When the gas-phase formation of Al(C₂H₅)I₂ and C₂H₆ from Al(C₂H₅)₂I and HI by protonolysis is calculated with ωB97X-D3(BJ), the internuclear separation of the reacting Al–C bond in the first reactant is 1.95 Å, the Mayer bond index for the Al-C bond that reacts in the first reactant is 1.06, the Hirshfeld stockholder charge of the first reactant's aluminum atom is 0.51 e, the second reactant's reacting H–I bond length is 1.61 Å and the Mayer bond order (MBO) of the reactive H–I bond in the second reactant is 0.99.
We ran ωB97X-D3(BJ) on the post-reactive complex for Co(CH₂CHCH₂)(CO)₃ + Al(C₂H₅)₃ → Co(C₂H₅)(CO)₃ + Al(CH₂CHCH₂)(C₂H₅)₂ (ligand exchange, gas phase) (singlet) and found that its Al-C bond distance (bond that forms during the reaction) is 2.27 Å and its bond order (Mayer) of the Al–C bond formed on going from reactants to products is 0.92.
We ran ωB97X-D3(BJ) on Al(CH₃CH(CH₃)O)(CH₃)(NH₂)(g) + NH₃(g) → Al(CH₃CH(CH₃)O)(NH₂)₂(g) + CH₄(g) and found that its internuclear separation of the reacting Al–C bond in the first reactant is 1.94 Å, its Mayer bond index for the Al-C bond that reacts in the first reactant is 1.11, its Hirshfeld stockholder charge of the first reactant's aluminum atom is 0.60 e, its second reactant's reacting H–N bond length is 1.01 Å and its Mayer bond order (MBO) of the reactive H–N bond in the second reactant is 1.00.
When the gas-phase formation of AlH(CH₃CH₂O)(CH₃) and CH₄ from AlH(CH₃)₂ and CH₃CH₂OH by protonolysis is calculated with ωB97X-D3(BJ), the internuclear separation of the reacting Al–C bond in the first reactant is 1.95 Å, the Mayer bond index for the Al-C bond that reacts in the first reactant is 1.06, the Hirshfeld stockholder charge of the first reactant's aluminum atom is 0.55 e, the second reactant's reacting H–O bond length is 0.96 Å and the Mayer bond order (MBO) of the reactive H–O bond in the second reactant is 0.98.